Computed values

DD-PBE0 run on Cl on O's site in amorphous InGaZnO4 (cooled at 270 K/ps), at an O site originally bonded to Ga at 1.84 Å, Zn at 2.05 Å, In at 2.14 Å, Zn at 2.18 Å (remark: a learned potential made the glass; not checked against measurements; one site in one model) finished: O vacancy filling energy relative to ½Cl2 (q = 0 empty, q = +1 filled, EF at the CBM, negative if exothermic) = -1.00 eV, O vacancy filling energy relative to ½Cl2 (q = +2 empty, q = +1 filled, EF at the CBM, negative if exothermic) = -2.97 eV